First-principles data

r2SCAN meta-GGA run on glassy InGaZnO4, Ga atom (bonded to 4 O; 2.79 Å from the defect) at interstitial H (charge -1; as H on metal; nearest metals Zn at 1.6 Å, Zn at 1.7 Å, Ga at 2.5 Å, Ga at 2.8 Å and In at 3.5 Å) (remark: not checked against measurements; a learned potential made the glass; usually not the lowest form at this charge; includes a lasting rearrangement of the glass; without the cell's charged background, about 0.2 eV higher per unit of positive charge; with the core hole its sign may differ) finished: initial-state Ga 1s binding energy relative to the average for gallium in the defect-free film = 0.35 eV, ΔEB(Ga 1s, initial state) with respect to the same site in the defect-free cell = -0.01 eV
RPBE//r2SCAN+rVV10 run on α-quartz SiO2(0001) with 9.7 F per nm², etch step (*O)2SiF2 + ClF3(g) → (*O)SiF3 + *OClF2 (ClF3 breaking the Si-O back bond), 1.44 nm² cell (remark: not checked against measurements) finished: initial-state adsorption energy E_ads (negative values indicate binding) = 0.16 eV
RPBE//rev-vdW-DF2 run on SiClF adsorbed on Si-terminated IrSi(011) (axes b < a < c) (remark: the same calculation in rev-vdW-DF2 missed its lab check) finished: E_form using HF, SiH4, HCl and H2 gases as references = -2.78 eV
PBE0-D3(BJ)/SMD//B3LYP-D4 with 12 explicit outer waters run on aqueous half-reaction [Ru(C4H4O6)(H2O)4]⁺ + e⁻ ⇌ [Ru(C4H4O6)(H2O)3] + H2O, ligand, in any protonation state: L-tartrate (remark: the method's mean absolute error on like measurements is 0.19 V; a structure keeps a stray imaginary mode) finished: E° vs SHE = -0.22 V